DFT results

potassium cobalt arsenide (KCo₂As₂) (I4/mmm) was studied in r²SCAN, where its net magnetic moment equals 0.00 μB per atom.
Within r²SCAN+D4, AgRh(CO3)2 (P-3c1) is found to have a net magnetic moment of 0.00 μB per atom.
ZnSnTa2O8 (P2) was studied in r²SCAN, where its net magnetic moment equals 0.00 μB per atom.
Lu3Y2In3 (Cmcm) was studied in r²SCAN, where its net magnetic moment equals 0.09 μB per atom.
Within r²SCAN, Ag₂Hg₉Sb₄I₈ (P-4) is found to have a net magnetic moment of 0.00 μB per atom.
Within r²SCAN, zirconium titanium nitride (ZrTiN) (Cmmm) is found to have a net magnetic moment of 0.00 μB per atom.
lithium zinc silicide (Li₈Zn₅Si₃) (R3m) was studied in r²SCAN+rVV10, where its net magnetic moment equals 0.00 μB per atom.
Cu₂ZnSiTe₄ (Pm) was studied in r²SCAN+rVV10, where its net magnetic moment equals 0.00 μB per atom.
Within r²SCAN, Li2RhPdH (P4/nmm) is found to have a net magnetic moment of 0.00 μB per atom.
BaSnGeF (P4/nmm) was studied in r²SCAN+rVV10, where its net magnetic moment equals 0.00 μB per atom.
Within r²SCAN+rVV10, sodium palladium chloride (Na₂PdCl₆) (P-31m) is found to have a net magnetic moment of 0.00 μB per atom.
Within r²SCAN, Sc₂ReAg₂ intermetallic (I4/mmm) is found to have a net magnetic moment of 0.00 μB per atom.
Within r²SCAN, magnesium molybdenum boride (MgMoB₄) (P6/mmm) is found to have a net magnetic moment of 0.00 μB per atom.
Sn₄O(PO₄)₂ (I-42d) was studied in r²SCAN+rVV10, where its net magnetic moment equals 0.00 μB per atom.
Ga₇As₅Se₂Br₂ (Imm2) was studied in r²SCAN+rVV10, where its net magnetic moment equals 0.00 μB per atom.
Within r²SCAN, LaTh₂ intermetallic (P-3m1) is found to have a net magnetic moment of 0.00 μB per atom.
wurtzite AlSb was studied in r²SCAN+rVV10, where its net magnetic moment equals 0.00 μB per atom.
Within r²SCAN, NaLiHg2 (Fm-3m) is found to have a net magnetic moment of 0.00 μB per atom.
Within r²SCAN, Na₂Sr₂Hg intermetallic (P4/nmm) is found to have a net magnetic moment of 0.00 μB per atom.
Within r²SCAN+rVV10, YOI (P4/nmm) is found to have a net magnetic moment of 0.00 μB per atom.
CaBe2Ge2-type NdNi₂As₂ was studied in r²SCAN (remark: 4f moments left out), where its net magnetic moment equals 0.00 μB per atom.
manganese rhodium iridium silicide (MnRhIrSi) (R-3m) was studied in GGA-PBE, where its net magnetic moment equals 1.19 μB per atom.
Within rev-vdW-DF2, ordered K₀.₅Li₀.₅BiO₂ (C2) is found to have a net magnetic moment of 0.00 μB per atom.
Mg₄Rh₂ZnSn intermetallic (P-4m2) was studied in r²SCAN+rVV10, where its net magnetic moment equals 0.00 μB per atom.
Nb₂ReRu intermetallic (Fm-3m) was studied in r²SCAN, where its net magnetic moment equals 0.00 μB per atom.
Within r²SCAN, Mg₂PCl (Pmc2₁) is found to have a net magnetic moment of 0.00 μB per atom.
Within GGA-PBE, BaTeO₃ (R3m) is found to have a net magnetic moment of 0.00 μB per atom.
Within r²SCAN, calcium lanthanum aluminum silicide (CaLaAl₂Si₂) (P-6m2) is found to have a net magnetic moment of 0.00 μB per atom.
Within r²SCAN, FeSi-type OsSi (P2₁3) is found to have a net magnetic moment of 0.00 μB per atom.
Mg₄Pt₃ intermetallic (P4/mmm) was studied in r²SCAN, where its net magnetic moment equals 0.00 μB per atom.
Within r²SCAN, ZnSi5P4 (I4/m) is found to have a net magnetic moment of 0.00 μB per atom.
cesium mercury tantalum telluride (CsHgTaTe₄) (I-4) was studied in r²SCAN, where its net magnetic moment equals 0.00 μB per atom.